crystal & symmetry & case & theory & remark & result \\
\hline
SnZrSe$_4$ & - & free-standing 2D crystal, under an in-plane biaxial strain of +1.5% & HSE06 & - & calculated smallest direct gap 0.931 eV \\
Ti$_2$LaKO$_6$ & Pmm2 & - & r2SCAN & doubtful: it includes the strain energy of another functional's geometry & formation energy -3.38 eV/atom \\
H$_{12}$CuSnN$_2$O$_6$ & P-1 & ε$_{biax}$ = +3% in the (100) plane & PBEsol+D3 & doubtful & hole mass (harmonic mean over directions) 3.370 m_e \\
Al2AsSb & P3m1 & - & r2SCAN & - & volume 26.1 Å³/atom \\